Crystal & System & Functional & Remark & Result \\
\hline
calcium-doped ZrO$_{2}$ in the polar Pca2_1 phase, Ca on 3.12% of cation sites with compensating V_O on 1.56% of O sites & (111) thin film under +1% epitaxial strain, equal biaxial, one Zr$_{31}$CaO$_{63}$ SQS supercell, single-domain, Cartesian 1 along the longest lattice vector of the polar cell, 3 along +P with fluorite as the zero of polarization & GGA-PBEsol & not checked against measurements & e$_{33}$ -1.24 C m⁻²; e$_{31}$ -1.48 C m⁻²; e$_{32}$ -1.74 C m⁻²; e$_{15}$ -0.26 C m⁻²; e$_{24}$ 0.75 C m⁻² \\
wurtzite-type AlN with indium substituted on 33.3% of the cation sites & single-domain (0001) epitaxial film, 0% biaxial strain, alloy modeled by one Al$_{32}$In$_{16}$N$_{48}$ SQS & LDA & not checked against measurements & e$_{33}$ 1.35 C m⁻²; e$_{31}$ -0.63 C m⁻²; e$_{15}$ -0.42 C m⁻²; e31,f piezoelectric coefficient of a substrate-clamped film -1.07 C m⁻² \\
lanthanum-doped HfO$_{2}$ in the polar Pca2_1 phase, La on 6.25% of cation sites with compensating V_O on 1.56% of O sites & (111) thin film under -1% epitaxial strain, equal biaxial, one Hf$_{30}$La$_{2}$O$_{63}$ SQS supercell, single-domain, Cartesian 1 along the longest lattice vector of the polar cell, 3 along +P with fluorite as the zero of polarization & LDA & not checked against measurements & e$_{33}$ -1.66 C m⁻²; e$_{31}$ -1.09 C m⁻²; e$_{32}$ -1.41 C m⁻²; e$_{15}$ -0.16 C m⁻²; e$_{24}$ 0.68 C m⁻² \\
wurtzite AlN with Mg on 25% of the cation sites and Si on 25% of the cation sites & stress-free, one quasi-random Al24Mg12Si12N48 cell, single domain & r2SCAN+rVV10 & not checked against measurements & e$_{33}$ 1.48 C m⁻²; e$_{31}$ -0.56 C m⁻²; e$_{15}$ -0.28 C m⁻²; e31,f piezoelectric coefficient of a substrate-clamped film -1.02 C m⁻² \\